{"formula": "amorphous InGaZnO4 of low density (4.75 g/cm³)", "case": "O atom (neighbours Ga at 1.84 Å (which has 4 O), Zn at 1.98 Å (4 O), In at 2.11 Å (5 O); 3.14 Å from the defect) at an O vacancy (charge +2; the missing O was bonded to 2 In and 1 Ga; nearest metals In at 2.2 Å, Ga at 2.3 Å, Zn at 2.8 Å and In at 3.3 Å)", "xc": "r2SCAN", "remark": "such values missed their lab check; a learned potential made the glass; includes a lasting rearrangement of the glass", "¹⁷O QCC (C_Q) [MHz]": 4.63, "EFG asymmetry parameter η": 0.07}
{"formula": "a-GaZnO (Ga:Zn = 2:1)", "case": "O atom (bonded to 2 Ga and 2 Zn; 2.91 Å from the defect) at an O vacancy holding two H (charge 0; as two H on metals; the missing O was bonded to 3 Ga; nearest metals Ga at 1.6 Å, Ga at 2.2 Å, Ga at 3.1 Å, Zn at 3.2 Å and Ga at 3.3 Å)", "xc": "HSE06 on r²SCAN geometries", "remark": "such values missed their lab check; a learned potential made the glass", "¹⁷O QCC (C_Q) [MHz]": -3.07}
{"formula": "a-In–Ga–Zn–O with cation ratio In:Ga:Zn = 5:1:3", "case": "O atom (bonded to 2 In, 1 Ga and 1 Zn at 1.89 to 2.27 Å), quenched structure 3, no defects", "xc": "r²SCAN with semicore states", "remark": "such values missed their lab check; a learned potential made the glass", "¹⁷O QCC (C_Q) [MHz]": 2.02}
{"formula": "a-InZnO (In:Zn = 1:2)", "case": "O atom (bonded to 2 In and 2 Zn at 1.94 to 2.36 Å), quenched structure 2, no defects", "xc": "r2SCAN", "remark": "such values missed their lab check; a learned potential made the glass", "¹⁷O QCC (C_Q) [MHz]": -3.01, "EFG asymmetry parameter η": 0.24}
{"formula": "a-InZnO (In:Zn = 1:1)", "case": "O atom (bonded to 4 In; 3.14 Å from the defect) at interstitial H (charge -1; as a hydroxyl; nearest metals Zn at 2.7 Å, In at 2.7 Å, In at 2.8 Å, Zn at 2.8 Å and In at 3.0 Å)", "xc": "LAK on r²SCAN geometries", "remark": "such values missed their lab check; a learned potential made the glass; it may ionize in a larger cell; metals trap two of the electrons, and in HSE06 such forms are almost never as stable as charge +1; includes a lasting rearrangement of the glass", "¹⁷O QCC (C_Q) [MHz]": -0.85}
{"formula": "a-In–Ga–Zn–O with cation ratio In:Ga:Zn = 1:1:2", "case": "O atom (bonded to 3 In at 2.03 to 2.13 Å), quenched structure 1, no defects", "xc": "LAK on r²SCAN geometries", "remark": "such values missed their lab check; a learned potential made the glass", "¹⁷O QCC (C_Q) [MHz]": 5.35}
{"formula": "a-In–Ga–Zn–O with cation ratio In:Ga:Zn = 1:1:4", "case": "O atom (bonded to 1 In, 1 Ga and 2 Zn at 1.84 to 2.35 Å), quenched structure 4, no defects", "xc": "HSE06 on r²SCAN geometries", "remark": "such values missed their lab check; a learned potential made the glass; the sign means little, as η is near 1", "¹⁷O QCC (C_Q) [MHz]": -2.27}
{"formula": "a-In–Ga–Zn–O with cation ratio In:Ga:Zn = 5:1:6", "case": "O atom (bonded to 1 Ga and 3 Zn; 3.74 Å from the defect) at interstitial H (charge -1; as a hydroxyl; nearest metals Zn at 2.4 Å, Zn at 2.5 Å, In at 2.5 Å, Zn at 2.5 Å and In at 2.9 Å)", "xc": "LAK on r²SCAN geometries", "remark": "such values missed their lab check; a learned potential made the glass; metals trap two of the electrons, and in HSE06 such forms are almost never as stable as charge +1; includes a lasting rearrangement of the glass", "¹⁷O QCC (C_Q) [MHz]": -2.90}
{"formula": "amorphous In-Ga-Zn oxide (In:Ga:Zn = 1:3:2)", "case": "O atom (bonded to 1 In, 1 Ga and 2 Zn at 1.89 to 2.15 Å), defect-free, quenched sample 1", "xc": "LAK on r²SCAN geometries", "remark": "such values missed their lab check; a learned potential made the glass", "¹⁷O QCC (C_Q) [MHz]": 2.17}
{"formula": "amorphous In-Ga-Zn oxide (In:Ga:Zn = 4:2:3)", "case": "O atom (bonded to 1 In and 1 Ga; to 2 In and 1 Ga without the defect; 3.20 Å from the defect) at an O vacancy (charge 0; the missing O was bonded to 1 In and 2 Ga; nearest metals Ga at 1.5 Å, In at 1.7 Å, Ga at 2.9 Å, In at 3.0 Å and Zn at 3.2 Å)", "xc": "HSE06 on r²SCAN geometries", "remark": "such values missed their lab check; a learned potential made the glass", "¹⁷O QCC (C_Q) [MHz]": 5.39}
{"formula": "a-In–Ga–Zn–O with cation ratio In:Ga:Zn = 3:1:2", "case": "O atom (bonded to 1 In, 1 Ga and 2 Zn at 1.91 to 2.12 Å), quenched structure 3, no defects", "xc": "HSE06 on r²SCAN geometries", "remark": "such values missed their lab check; a learned potential made the glass", "¹⁷O QCC (C_Q) [MHz]": 2.80}
{"formula": "amorphous In-Ga-Zn oxide (In:Ga:Zn = 1:4:1)", "case": "O atom (bonded to 4 Ga; 3.40 Å from the defect) at an O vacancy holding one H (charge +1; as H on metal; the missing O was bonded to 3 Ga; nearest metals Ga at 1.8 Å, Ga at 2.3 Å, Ga at 2.8 Å, Ga at 3.0 Å and Ga at 3.1 Å)", "xc": "LAK on r²SCAN geometries", "remark": "such values missed their lab check; a learned potential made the glass", "¹⁷O QCC (C_Q) [MHz]": 2.97}